First-principles data

Task: estimate the SevenNet-0 (machine-learned potential) result for Fe1 Mn4 (I4/m, #87) (remark: not the ground state).
Answer: minimum optical phonon frequency ω_min at the Γ point (imaginary modes negative) 153.0 cm⁻¹

Q: What does r²SCAN give for CsBaF3 (R3c)?
A: The minimum optical phonon frequency ω_min at the Γ point (imaginary modes negative) is 50.00 cm⁻¹, the mean high-frequency relative permittivity is 2.167, the static refractive index n(0) averaged over directions is 1.472 and the Δn (ne − no) is -0.008.

Q: What does PET-OMAD-S (machine-learned potential) give for Ca2 Lu1 O6 W1 (C2/m, #12)?
A: The minimum optical phonon frequency ω_min at the Γ point (imaginary modes negative) is 89.27 cm⁻¹.

Task: estimate the MACE-MPA-0 (machine-learned potential) result for C5 Mo3 W2 (P-6m2, #187).
Answer: minimum optical phonon frequency ω_min at the Γ point (imaginary modes negative) 71.78 cm⁻¹

Q: What does HSE06 give for Al3 As3 In1 Sb1 (Pm, #6)?
A: The minimum optical phonon frequency ω_min at the Γ point (imaginary modes negative) is 51.65 cm⁻¹.

Task: estimate the r²SCAN result for Ga1 La1 Si2 (P-3m1, #164).
Answer: minimum optical phonon frequency ω_min at the Γ point (imaginary modes negative) 59.01 cm⁻¹

Q: What does PET-OMAD-S (machine-learned potential) give for Ge5 S1 Se3 Te1 (R3m, #160) (biaxial ε∥ = -1%, (0001) plane)?
A: The minimum optical phonon frequency ω_min at the Γ point (imaginary modes negative) is 43.88 cm⁻¹.

Q: What does PBEsol give for RbNa2P (Fm-3m)?
A: The minimum optical phonon frequency ω_min at the Γ point (imaginary modes negative) is 105.3 cm⁻¹ and the Δn (ne − no) is 0.000.